Calculated properties

r²SCAN predicts that tetragonal NbRh3Al2 in P4/mmm has a states at the Fermi level per eV per atom of its element (Nb 4d) of 0.77, a states at the Fermi level per eV per atom of its element (Rh 4d) of 0.26 and a states at the Fermi level per eV per atom of its element (Al 3p) of 0.099.
r²SCAN gives monoclinic Ca3PdAg in P21/c a states at the Fermi level per eV per atom of its element (Ca 3d) of 0.45, a states at the Fermi level per eV per atom of its element (Pd 4d) of 0.080 and a states at the Fermi level per eV per atom of its element (Ag 4d) of 0.023.
r²SCAN gives hexagonal ZrTi2B6 in P6/mmm a states at the Fermi level per eV per atom of its element (Zr 4d) of 0.17, a states at the Fermi level per eV per atom of its element (Ti 3d) of 0.32 and a states at the Fermi level per eV per atom of its element (B 2p) of 0.030.
r2SCAN+rVV10 gives monoclinic NaAgMnTe3 in P21/m a states at the Fermi level per eV per atom of its element (Ag 4d) of 0.080, a states at the Fermi level per eV per atom of its element (Mn 3d) of 0.21, a states at the Fermi level per eV per atom of its element (Te 5s) of 0.009 and a states at the Fermi level per eV per atom of its element (Te 5p) of 0.51.
r²SCAN predicts that tetragonal Ba2Au3Ga4Si in P-4m2 has a states at the Fermi level per eV per atom of its element (Ba 5d) of 0.60, a states at the Fermi level per eV per atom of its element (Au 5d) of 0.11, a states at the Fermi level per eV per atom of its element (Ga 4s) of 0.088, a states at the Fermi level per eV per atom of its element (Ga 4p) of 0.55 and a states at the Fermi level per eV per atom of its element (Si 3p) of 0.43.
r²SCAN gives LaPdIn4 in Cmcm a states at the Fermi level per eV per atom of its element (La 5d) of 0.49, a states at the Fermi level per eV per atom of its element (La 4f) of 0.10, a states at the Fermi level per eV per atom of its element (Pd 4d) of 0.14, a states at the Fermi level per eV per atom of its element (In 5s) of 0.054 and a states at the Fermi level per eV per atom of its element (In 5p) of 0.23.
r²SCAN predicts that cubic ZrNi4Cd in F-43m has a states at the Fermi level per eV per atom of its element (Zr 4d) of 0.36, a states at the Fermi level per eV per atom of its element (Ni 3d) of 0.62 and a states at the Fermi level per eV per atom of its element (Cd 4d) of 0.009.
r²SCAN gives trigonal Y2NiGa3 in P3m1 a states at the Fermi level per eV per atom of its element (Y 4d) of 0.43, a states at the Fermi level per eV per atom of its element (Ni 3d) of 0.47, a states at the Fermi level per eV per atom of its element (Ga 4s) of 0.014 and a states at the Fermi level per eV per atom of its element (Ga 4p) of 0.24.
r²SCAN gives cubic TiRhIrCu in F-43m a states at the Fermi level per eV per atom of its element (Ti 3d) of 0.79, a states at the Fermi level per eV per atom of its element (Rh 4d) of 0.73, a states at the Fermi level per eV per atom of its element (Ir 5d) of 0.69 and a states at the Fermi level per eV per atom of its element (Cu 3d) of 0.42.
r2SCAN+rVV10 predicts that orthorhombic La5NiTe2 in Pbam has a states at the Fermi level per eV per atom of its element (La 5d) of 1.12, a states at the Fermi level per eV per atom of its element (La 4f) of 0.13, a states at the Fermi level per eV per atom of its element (Ni 3d) of 0.47, a states at the Fermi level per eV per atom of its element (Te 5s) of 0.010 and a states at the Fermi level per eV per atom of its element (Te 5p) of 0.081.
r²SCAN predicts that tetragonal Sc2Cu2Al in P4/mbm has a states at the Fermi level per eV per atom of its element (Sc 3d) of 1.07, a states at the Fermi level per eV per atom of its element (Cu 3d) of 0.095 and a states at the Fermi level per eV per atom of its element (Al 3p) of 0.44.
r²SCAN predicts that monoclinic Zr8CO3 in C2/m has a states at the Fermi level per eV per atom of its element (Zr 4d) of 0.73, a states at the Fermi level per eV per atom of its element (C 2p) of 0.23 and a states at the Fermi level per eV per atom of its element (O 2p) of 0.071.
r²SCAN gives CaScPt in Pnma a states at the Fermi level per eV per atom of its element (Ca 3d) of 0.42, a states at the Fermi level per eV per atom of its element (Sc 3d) of 1.35 and a states at the Fermi level per eV per atom of its element (Pt 5d) of 0.12.
r²SCAN predicts that tetragonal CsBa2Mn2H11 in I4/mmm has a states at the Fermi level per eV per atom of its element (Ba 5d) of 0.22, a states at the Fermi level per eV per atom of its element (Mn 3d) of 0.22 and a states at the Fermi level per eV per atom of its element (H 1s) of 0.046.
r2SCAN+U predicts that orthorhombic LuNiO3 in Imma has a states at the Fermi level per eV per atom of its element (Lu 5d) of 0.010, a states at the Fermi level per eV per atom of its element (Lu 4f) of 0.003, a states at the Fermi level per eV per atom of its element (Ni 3d) of 0.16 and a states at the Fermi level per eV per atom of its element (O 2p) of 0.11.
r²SCAN predicts that tetragonal YMg2Al5 in I4/mmm has a states at the Fermi level per eV per atom of its element (Y 4d) of 0.49 and a states at the Fermi level per eV per atom of its element (Al 3p) of 0.32.
r²SCAN predicts that monoclinic La2ZnIn3 in Cm has a states at the Fermi level per eV per atom of its element (La 5d) of 0.59, a states at the Fermi level per eV per atom of its element (La 4f) of 0.065, a states at the Fermi level per eV per atom of its element (Zn 3d) of 0.007, a states at the Fermi level per eV per atom of its element (In 5s) of 0.024 and a states at the Fermi level per eV per atom of its element (In 5p) of 0.16.
r²SCAN predicts that orthorhombic Ca2AgGa3 in Fmmm has a states at the Fermi level per eV per atom of its element (Ca 3d) of 0.36, a states at the Fermi level per eV per atom of its element (Ag 4d) of 0.068, a states at the Fermi level per eV per atom of its element (Ga 4s) of 0.021 and a states at the Fermi level per eV per atom of its element (Ga 4p) of 0.50.
r²SCAN gives hexagonal SrAg2Al in P63/mmc a states at the Fermi level per eV per atom of its element (Sr 4d) of 0.46, a states at the Fermi level per eV per atom of its element (Ag 4d) of 0.062 and a states at the Fermi level per eV per atom of its element (Al 3p) of 0.87.
r²SCAN predicts that tetragonal Ta2FeRh in P4/mmm has a states at the Fermi level per eV per atom of its element (Ta 5d) of 1.13, a states at the Fermi level per eV per atom of its element (Fe 3d) of 0.56 and a states at the Fermi level per eV per atom of its element (Rh 4d) of 0.81.
r²SCAN gives Ca3Mg3Zn8 in Immm a states at the Fermi level per eV per atom of its element (Ca 3d) of 0.64 and a states at the Fermi level per eV per atom of its element (Zn 3d) of 0.005.
r²SCAN predicts that hexagonal Zr6IrP2 in P-62m has a states at the Fermi level per eV per atom of its element (Zr 4d) of 1.11, a states at the Fermi level per eV per atom of its element (Ir 5d) of 0.40 and a states at the Fermi level per eV per atom of its element (P 3p) of 0.099.
r²SCAN predicts that orthorhombic Ba2Co4Ge3As in Amm2 has a states at the Fermi level per eV per atom of its element (Ba 5d) of 0.19, a states at the Fermi level per eV per atom of its element (Co 3d) of 0.31, a states at the Fermi level per eV per atom of its element (Ge 4s) of 0.019, a states at the Fermi level per eV per atom of its element (Ge 4p) of 0.20, a states at the Fermi level per eV per atom of its element (As 4s) of 0.017 and a states at the Fermi level per eV per atom of its element (As 4p) of 0.19.
r²SCAN gives orthorhombic Ti5C4N in Immm a states at the Fermi level per eV per atom of its element (Ti 3d) of 0.24, a states at the Fermi level per eV per atom of its element (C 2p) of 0.12 and a states at the Fermi level per eV per atom of its element (N 2p) of 0.081.